Calculations on rhombohedral Sb in R-3m (-0.75% uniaxial strain along [1-100]) with DFT-PBE yield a lowest zone-centre optic mode frequency (negative when imaginary) of 102.2 cm⁻¹.
As measured, unstrained MnAu2 (tetragonal, I4/mmm) has a saturation moment per atom of 1.13 μB (in a saturating field, field-induced ferromagnetic state, fields up to 300 kOe, pulsed-field magnetization). Calculations on tetragonal MnAu2 in #139 ((001) in-plane biaxial strain of -1.5%) with DFT-PBEsol yield a net spin moment of 1.33 Bohr magnetons per atom.